{"formula": "tetragonal ZrRuSn", "sg": "No. 129", "xc": "DFT-r2SCAN", "wavelength of the reflectance dip [nm]": 450, "reflectance R(λ_dip) [%]": 46}
{"formula": "cubic CuCo₅S₈", "sg": "No. 216", "xc": "DFT-r2SCAN", "wavelength of the reflectance dip [nm]": 400, "reflectance R(λ_dip) [%]": 36}
{"formula": "tetragonal Sc₂IrPt", "sg": "No. 123", "xc": "DFT-r2SCAN", "wavelength of the reflectance dip [nm]": 410, "reflectance R(λ_dip) [%]": 26}
{"formula": "monoclinic La₄Pd₅Au₂", "sg": "No. 10", "xc": "DFT-r2SCAN", "wavelength of the reflectance dip [nm]": 540, "reflectance R(λ_dip) [%]": 40}
{"formula": "tetragonal V₈Fe", "sg": "No. 139", "xc": "DFT-r2SCAN", "wavelength of the reflectance dip [nm]": 420, "reflectance R(λ_dip) [%]": 53}
{"formula": "orthorhombic Mg₂AgAl", "sg": "No. 63", "xc": "DFT-r2SCAN", "wavelength of the reflectance dip [nm]": 700, "reflectance R(λ_dip) [%]": 74}
{"formula": "monoclinic Li₈CdTl₃", "sg": "No. 8", "xc": "DFT-r2SCAN", "wavelength of the reflectance dip [nm]": 480, "reflectance R(λ_dip) [%]": 43}
{"formula": "cubic Ce₂Rh₆P", "sg": "No. 225", "xc": "DFT-r2SCAN", "wavelength of the reflectance dip [nm]": 670, "reflectance R(λ_dip) [%]": 48}
{"formula": "orthorhombic Zr₂Tc", "sg": "No. 63", "xc": "DFT-r2SCAN", "wavelength of the reflectance dip [nm]": 610, "reflectance R(λ_dip) [%]": 52}
{"formula": "tetragonal Ag₂AuGeTe₄", "sg": "No. 121", "xc": "r2SCAN+rVV10", "wavelength of the reflectance dip [nm]": 580, "reflectance R(λ_dip) [%]": 21}
{"formula": "tetragonal Ca₄MgIn₅", "sg": "No. 123", "xc": "DFT-r2SCAN", "wavelength of the reflectance dip [nm]": 510, "reflectance R(λ_dip) [%]": 53}
{"formula": "LaYAuGa", "sg": "F-43m", "xc": "DFT-r2SCAN", "wavelength of the reflectance dip [nm]": 620, "reflectance R(λ_dip) [%]": 51}